{"compound": "orthorhombic Mg2ZnHgSTe3", "space_group": "Pmm2, orthorhombic", "system": "+1% biaxial strain parallel to (001), zero out-of-plane strain", "method": "HSE06@PBE", "calculated electronic band gap [eV]": 1.31}
{"compound": "monoclinic ordered Sn0.5Ge0.5O2", "space_group": "P2_1/c, monoclinic", "method": "DFT (PBEsol)", "calculated electronic band gap [eV]": 0.96}
{"compound": "tetragonal AgBiO2", "space_group": "P4mm, tetragonal", "method": "DFT (PBE)", "remark": "doubtful: so small a gap may close between the k-points", "calculated electronic band gap [eV]": 0.05}
{"compound": "CdSb2SnS6", "system": "two-dimensional structure", "method": "DFT (PBEsol)", "calculated electronic band gap [eV]": 0.76}